* GaMnY₃S₇ [#173]: r2SCAN separation of the two highest valence bands in the VBM spin channel 0.00 eV
* PtTi₆Sb₂ [#189]: r2SCAN average Ti Bader charge 1.09 e, average Pt Bader charge -2.74 e, average Sb Bader charge -1.90 e
* CuErGe [#186]: r2SCAN n(Ge 4p) per atom summed over filled states 3.4, occupied Ge 4p band centre relative to E_F -3.06 eV
* U3NiRu2Al3 [P-62m]: r2SCAN elastic tensor component C11 191 GPa, elastic tensor component C12 85.3 GPa, elastic tensor component C13 108 GPa, elastic tensor component C33 215 GPa, elastic tensor component C44 62.0 GPa